DFT results

Na₅AgGe₂S₇ (C2/c) by HSE06 -> theoretical smallest direct band-gap energy Eg,dir 2.94 eV, theoretical SOC-corrected band gap 2.93 eV
C₁₃H₁₃AgN₄O₃S (P1̄) by HSE06 -> theoretical smallest direct band-gap energy Eg,dir 3.00 eV, theoretical SOC-corrected band gap 2.93 eV
TaSeO₅ (P1) by HSE06 -> theoretical smallest direct band-gap energy Eg,dir 4.93 eV, theoretical SOC-corrected band gap 4.68 eV, theoretical direct band gap with SOC 4.86 eV
Na2In2TeS6 (C2/m) by HSE06 -> theoretical smallest direct band-gap energy Eg,dir 2.64 eV, theoretical SOC-corrected band gap 2.10 eV, theoretical direct band gap with SOC 2.50 eV
CsScH₂As₂O₈ (P1̄) by HSE06 -> theoretical smallest direct band-gap energy Eg,dir 6.13 eV, theoretical SOC-corrected band gap 6.10 eV
Mn₃GeCl₈ (R3̄m) by HSE06 -> theoretical smallest direct band-gap energy Eg,dir 4.48 eV
MgZnS2 (Pmc21) by GW (G₀W₀@r2SCAN) -> theoretical smallest direct band-gap energy Eg,dir 4.50 eV, renormalisation factor Z at the valence-band maximum 0.78, QP weight at the CBM 0.82, theoretical SOC-corrected band gap 4.48 eV, theoretical direct band gap with SOC 4.48 eV
KAuH₂Cl₈ (P1̄) by HSE06 -> theoretical smallest direct band-gap energy Eg,dir 2.95 eV, theoretical SOC-corrected band gap 2.99 eV, theoretical direct band gap with SOC 3.00 eV